## low-density amorphous InGaZnO4 (4.75 g/cm³), Ga atom (bonded to 4 O; 3.99 Å from the defect) at an O vacancy (charge +2; the missing O was bonded to 1 Ga and 2 Zn; nearest metals Ga at 2.5 Å, Zn at 2.8 Å, Zn at 2.9 Å, In at 3.0 Å and Ga at 3.7 Å)
LAK on r2SCAN geometries results
remark: such values missed their lab check; a learned potential made the glass
quadrupole coupling C_Q of ⁷¹Ga: 12.2 MHz

## amorphous In-Ga-Zn oxide (In:Ga:Zn = 1:3:2), Ga atom (bonded to 5 O; to 4 O without the defect; 2.43 Å from the defect) at interstitial H (charge -1; as a hydroxyl; nearest metals Ga at 2.4 Å, Zn at 2.6 Å, In at 2.9 Å, Zn at 3.0 Å and Zn at 3.0 Å)
LAK on r2SCAN geometries results
remark: such values missed their lab check; a learned potential made the glass; metals trap two of the electrons, and in HSE06 such forms are almost never as stable as charge +1; includes a lasting rearrangement of the glass
quadrupole coupling C_Q of ⁷¹Ga: 18.9 MHz

## amorphous InGaZnO_x (In/Ga/Zn molar ratio 1/1/2), Ga atom (bonded to 4 O; 3.48 Å from the defect) at interstitial H (charge +1; as a hydroxyl; nearest metals Zn at 2.3 Å, Zn at 2.5 Å, Ga at 2.5 Å, In at 2.9 Å and Ga at 3.0 Å)
DFT (r2SCAN) results
remark: such values missed their lab check; a learned potential made the glass
quadrupole coupling C_Q of ⁷¹Ga: 15.9 MHz
field-gradient asymmetry η: 0.50

## amorphous Ga-Zn oxide (Ga:Zn = 5:1), Ga atom (bonded to 5 O at 1.89 to 2.00 Å), defect-free, quenched sample 1
LAK on r2SCAN geometries results
remark: such values missed their lab check; a learned potential made the glass
quadrupole coupling C_Q of ⁷¹Ga: 24.7 MHz

## amorphous In-Ga-Zn oxide (In:Ga:Zn = 3:1:1), Ga atom (bonded to 4 O at 1.81 to 1.87 Å) (the lower in coupling of 2 such), defect-free, quenched sample 3
DFT (r2SCAN) results
remark: such values missed their lab check; a learned potential made the glass
quadrupole coupling C_Q of ⁷¹Ga: -11.8 MHz
field-gradient asymmetry η: 0.72

## amorphous In-Ga-Zn oxide (In:Ga:Zn = 2:2:1), Ga atom (bonded to 5 O at 1.85 to 2.04 Å) (the higher in coupling of 2 such), defect-free, quenched sample 6
DFT (r2SCAN) results
remark: such values missed their lab check; a learned potential made the glass; the sign means little, as η is near 1
quadrupole coupling C_Q of ⁷¹Ga: -16.8 MHz
field-gradient asymmetry η: 0.90

## amorphous InGaZnO_x (In/Ga/Zn molar ratio 4/2/3), Ga atom (bonded to 5 O; 3.41 Å from the defect) at interstitial H (charge -1; as a hydroxyl; nearest metals Zn at 2.7 Å, Ga at 2.7 Å, Zn at 2.7 Å, In at 2.8 Å and In at 3.0 Å)
DFT (r2SCAN) results
remark: such values missed their lab check; a learned potential made the glass; metals trap two of the electrons, and in HSE06 such forms are almost never as stable as charge +1; includes a lasting rearrangement of the glass
quadrupole coupling C_Q of ⁷¹Ga: 19.8 MHz
field-gradient asymmetry η: 0.45

## amorphous In-Ga-Zn oxide (In:Ga:Zn = 1:2:1), Ga atom (bonded to 4 O at 1.80 to 1.93 Å), defect-free, quenched sample 2
LAK on r2SCAN geometries results
remark: such values missed their lab check; a learned potential made the glass
quadrupole coupling C_Q of ⁷¹Ga: 20.3 MHz

## amorphous In-Ga-Zn oxide (In:Ga:Zn = 2:1:1), Ga atom (bonded to 5 O at 1.86 to 2.09 Å), defect-free, quenched sample 7
LAK on r2SCAN geometries results
remark: such values missed their lab check; a learned potential made the glass
quadrupole coupling C_Q of ⁷¹Ga: -17.3 MHz

## non-crystalline Ga2O3, Ga atom (bonded to 4 O; 3.99 Å from the defect) at interstitial H (charge +1; as a hydroxyl; nearest metals Ga at 2.3 Å, Ga at 2.3 Å, Ga at 2.8 Å, Ga at 2.8 Å and Ga at 3.2 Å)
HSE06 on r2SCAN geometries results
remark: such values missed their lab check; a learned potential made the glass
quadrupole coupling C_Q of ⁷¹Ga: 15.9 MHz

## amorphous Ga-Zn mixed oxide with a molar Ga-to-Zn ratio of 1:2, Ga atom (bonded to 4 O; 3.76 Å from the defect) at an O vacancy (charge +2; the missing O was bonded to 1 Ga and 2 Zn; nearest metals Zn at 2.1 Å, Ga at 2.5 Å, Zn at 2.5 Å, Ga at 2.6 Å and Ga at 3.7 Å)
HSE06 on r2SCAN geometries results
remark: such values missed their lab check; a learned potential made the glass
quadrupole coupling C_Q of ⁷¹Ga: 9.1 MHz

## amorphous In-Ga-Zn oxide (In:Ga:Zn = 1:3:6), Ga atom (bonded to 4 O; 3.14 Å from the defect) at interstitial H (charge -1; as a hydroxyl; nearest metals Ga at 2.4 Å, Zn at 2.6 Å, In at 2.7 Å, In at 2.7 Å and Zn at 3.0 Å)
DFT (r2SCAN) results
remark: such values missed their lab check; a learned potential made the glass; metals trap two of the electrons, and in HSE06 such forms are almost never as stable as charge +1
quadrupole coupling C_Q of ⁷¹Ga: 21.2 MHz
field-gradient asymmetry η: 0.43